Simulation summary

Crystal & Symmetry & Functional & Calculated minimum direct energy gap [eV] \\
\hline
C$_8$H$_9$NS & #2 & PBEsol & 2.321 \\